* low-density amorphous InGaZnO4 (4.75 g/cm³), O atom (bonded to 1 In, 1 Ga and 1 Zn; 2.76 Å from the defect) at an O vacancy holding two H (charge 0; as two H on metals; the missing O was bonded to 2 In, 1 Ga and 1 Zn; nearest metals In at 2.0 Å, Ga at 2.3 Å, In at 2.5 Å, Zn at 2.5 Å and Zn at 3.4 Å): r2SCAN (remark: such values missed their lab check; a learned potential made the glass) electric quadrupole coupling constant C_Q of the O-17 nucleus 5.07 MHz, ηQ 0.07